According to r2SCAN+SOC, hole transport in BaTe₃ (space group P-42₁m, no. 113) (remark: The undoped crystal's own electrons and holes change the coefficient by 10 μV/K or more up to 10¹⁹ per cm³ at 900 K, and the second set's often at heavier doping and lower temperature too. Those values hang on the gap, and on giving electrons and holes the same relaxation time. r2SCAN usually makes a gap too narrow. HSE06 gives these bands a gap of 1.38 eV) has a thermoelectric power (TEP) at room temperature with doping of 1e+18 per cubic centimetre of 672 uV/K, a thermoelectric power (TEP) at room temperature with doping of 1e+19 per cubic centimetre of 474 uV/K, a thermoelectric power (TEP) at room temperature with doping of 1e+20 per cubic centimetre of 284 uV/K and a thermoelectric power (TEP) at room temperature with doping of 1e+21 per cubic centimetre of 117 uV/K. At the r2SCAN meta-GGA level, CaIn₂P₂ (space group P6₃/mmc, no. 194) shows a hole Fröhlich polaron binding energy of 16 meV and an electron Fröhlich polaron binding energy of 15 meV.